Computed values

Crystal & Space group & System & Method & Result \\
\hline
GaNiTa & P31m, #157 & Ge_Ga center, 1 in every 9 substituted & GGA-PBEsol & density of states within about 0.4 eV of the Fermi level 0.615 states/eV per atom \\
NiNb2 & I4/mcm, #140 & - & r2SCAN+rVV10 & formation energy -0.17 eV/atom \\
ScHfSn & - & (100) film, about 8 Å thick ({110} on the underlying tetragonal axes) & HSE06 & calculated band gap 0.00 eV \\
SrNbNO2 & I4cm & (100) surface, 8.3 Å film & r²SCAN & surface energy 1.30 J/m2 \\